Calculated properties

We ran rev-vdW-DF2//r²SCAN+rVV10 on the reaction Al* + 3 F* + 3 Ga(NMe2)3(g) → Al vacancy + Al(NMe2)3(g) + 3 GaF(NMe2)2(g) at a top Al atom (originally bonded to 2 O and 2 F) on a-Al$_2$O$_3$ with an areal fluorine density of 7.2×10¹⁴ cm⁻² (1.11 nm² cell) (remark: r2SCAN+rVV10 missed its lab check on which materials etch; one patch of a glass that a learned potential made; the surface is metastable, as it has a lower form) and found that its overall ΔE per removed atom is 3.70 eV.
We ran rev-vdW-DF2//r²SCAN+rVV10 on the reaction Sc* + 3 F* + 3 HCl(g) → Sc vacancy + ScCl3(g) + 3 HF(g) at a top Sc atom (originally bonded to 5 F) on ScF$_3$(100) at its fivefold site (1.62 nm² cell) (remark: r2SCAN+rVV10 missed its lab check on which materials etch; the vacancy's form may be peculiar to r2SCAN+rVV10) and found that its overall ΔE per removed atom is 5.57 eV.
When the reaction Ni* + 2 Cl* + TMEDA(g) → NiCl2(TMEDA)(g) (TMEDA = tetramethylethylenediamine) at the added Ni atom (originally bonded to 4 Cl) on NiCl$_2$(10$\bar{1}$4) with a single extra NiCl$_2$ formula unit (1.44 nm² cell) is calculated with ωB97M-V//r²SCAN+rVV10 (remark: not checked against measurements), the overall ΔE per removed atom is -1.02 eV.
When the reaction Ga* + 3 F* + 3 CH3SH(g) → Ga vacancy + Ga(SCH3)3(g) + 3 HF(g) at a top Ga atom (originally bonded to 3 F and 2 O) on fluorinated β-Ga$_2$O$_3$(010) with 11.6 F/nm² (1.37 nm² cell) is calculated with r²SCAN+rVV10 (remark: this method missed its lab check on which materials etch; the surface is metastable, as it has a lower form), the overall ΔE per removed atom is 4.50 eV.
We ran r²SCAN+rVV10 on the reaction Hf* + 4 F* + 2 H2(g) → Hf vacancy + HfH2F2(g) + 2 HF(g) at a top Hf atom (originally bonded to 5 F and 1 O) on amorphous HfO2 with 6.7 F per nm² (1.19 nm² cell) (remark: this method missed its lab check on which materials etch; one patch of a glass that a learned potential made; the surface is metastable, as it has a lower form) and found that its overall ΔE per removed atom is 8.82 eV.
We ran ωB97M-V//r²SCAN+rVV10 on the reaction Zr* + 4 F* + 2 SiBr4(g) → Zr vacancy + ZrF2Br2(g) + 2 SiFBr3(g) at a top Zr atom (originally bonded to 6 F) on β-ZrF4(100) (1.54 nm² cell) (remark: r2SCAN+rVV10 missed its lab check on which materials etch) and found that its overall ΔE per removed atom is 2.85 eV.
When the etch reaction Co(s) + Hacac(g) → Co(acac)(g) + 0.5 H2(g) of solid cobalt (P63/mmc) is calculated with r²SCAN+rVV10, the overall ΔE per removed atom is 2.89 eV.
When the etch reaction MgCl2(s) + 2 CH4(g) → Mg(CH3)2(g) + 2 HCl(g) of periodic bulk crystal of MgCl$_2$ (R-3m) is calculated with r²SCAN+rVV10, the overall ΔE per removed atom is 7.40 eV.
When the reaction Hf* + 4 F* + HBr(g) → HfF3Br(g) + HF(g) at the added Hf atom (originally bonded to 6 F) on HfF$_4$(100) with a single extra HfF$_4$ formula unit (1.52 nm² cell) is calculated with r²SCAN+rVV10 (remark: this method missed its lab check on which materials etch), the overall ΔE per removed atom is 2.29 eV.
We ran ωB97M-V//r²SCAN+rVV10 on the reaction Al* + 3 F* + 3 Hhfac(g) → Al vacancy + Al(hfac)3(g) + 3 HF(g) at a top Al atom (originally bonded to 5 F) on alpha-AlF$_3$(11$\bar{2}$0) (1.39 nm² cell) (remark: r2SCAN+rVV10 missed its lab check on which materials etch) and found that its overall ΔE per removed atom is 2.47 eV.
When the reaction Ga* + 3 F* + Hacac(g) → GaF2(acac)(g) + HF(g) at the added Ga atom (originally bonded to 6 F) on GaF$_3$(01$\bar{1}$2) with a single extra GaF$_3$ formula unit (2.01 nm² cell) is calculated with rev-vdW-DF2//r²SCAN+rVV10 (remark: r2SCAN+rVV10 missed its lab check on which materials etch), the overall ΔE per removed atom is 1.25 eV.
We ran r²SCAN+rVV10 on the reaction La* + 3 F* + 3 HI(g) → La vacancy + LaI3(g) + 3 HF(g) at a top La atom (originally bonded to 9 F) on LaF$_3$(0001) (1.33 nm² cell) (remark: this method missed its lab check on which materials etch) and found that its overall ΔE per removed atom is 6.52 eV.
When the etch reaction InF3(s) + HNMe2(g) → InF2(NMe2)(g) + HF(g) of periodic bulk crystal of InF$_3$ (R-3c) is calculated with rev-vdW-DF2//r²SCAN+rVV10 (remark: only r2SCAN+rVV10 has a lab check's verdict), the overall ΔE per removed atom is 3.24 eV.
When the reaction Ru* + 3 CO(g) → Ru(CO)3(g) at the added Ru atom (originally bonded to 3 Ru) on Ru(0001) carrying one adatom (1.57 nm² cell) is calculated with rev-vdW-DF2//r²SCAN+rVV10 (remark: not checked against measurements; its electronic state is in doubt), the overall ΔE per removed atom is -1.75 eV.
We ran r²SCAN+rVV10 on the etch reaction YF3(s) + H2(g) → YHF2(g) + HF(g) of bulk YF3 (Pnma) and found that its overall ΔE per removed atom is 7.22 eV.
We ran rev-vdW-DF2//r²SCAN+rVV10 on the reaction Zn* + 2 F* + SiCl4(g) → ZnFCl(g) + SiFCl3(g) at the added Zn atom (originally bonded to 5 F) on ZnF$_2$(110) with a single extra ZnF$_2$ formula unit (1.65 nm² cell) (remark: r2SCAN+rVV10 missed its lab check on which materials etch) and found that its overall ΔE per removed atom is 0.69 eV.
We ran RPBE//r²SCAN+rVV10 on the reaction Hf* + 4 F* + 2 Hhfac(g) → Hf vacancy + HfF2(hfac)2(g) + 2 HF(g) at a top Hf atom (originally bonded to already come out onto the surface, 6.3 Å from its site, and has 6 F) on fluorinated monoclinic HfO2(-111), with 18.3 F per nm² (in a rebuilt form of the surface, 1.31 nm² cell) (remark: r2SCAN+rVV10 missed its lab check on which materials etch; the surface has many rebuilt forms, and lower ones may exist; the surface is metastable, as it has a lower form) and found that its overall ΔE per removed atom is 1.37 eV.
We ran RPBE//r²SCAN+rVV10 on the etch reaction ZnCl2(s) + CO(g) → ZnCl2(CO)(g) of periodic bulk crystal of ZnCl$_2$ (Pna21) (remark: only r2SCAN+rVV10 has a lab check's verdict) and found that its overall ΔE per removed atom is 0.43 eV.
We ran rev-vdW-DF2//r²SCAN+rVV10 on the reaction Zr* + 4 F* + CO(g) → Zr vacancy + ZrF4(CO)(g) at a top Zr atom (originally bonded to 6 F) on β-ZrF4(100) (1.54 nm² cell) (remark: not checked against measurements) and found that its overall ΔE per removed atom is 2.29 eV.
When the etch reaction ZnO(s) + 2 HCl(g) + pyridine(g) → ZnCl2(py)(g) + H2O(g) (py = pyridine) of bulk ZnO (P63mc) is calculated with r²SCAN+rVV10, the overall ΔE per removed atom is -1.07 eV.
When the reaction In* + 3 F* + 3 C2H6(g) → In vacancy + In(C2H5)3(g) + 3 HF(g) at a top In atom (originally bonded to 3 O and 3 F) on fluorinated bixbyite In2O3(111), with 3.4 F per nm² (1.78 nm² cell) is calculated with HSE06-D3(BJ)//r²SCAN+rVV10 (remark: r2SCAN+rVV10 missed its lab check on which materials etch), the overall ΔE per removed atom is 8.71 eV.
When the etch reaction MgF2(s) + CH3OH(g) → MgF(OCH3)(g) + HF(g) of bulk MgF2 (P42/mnm) is calculated with ωB97M-V//r²SCAN+rVV10 (remark: only r2SCAN+rVV10 has a lab check's verdict), the overall ΔE per removed atom is 4.83 eV.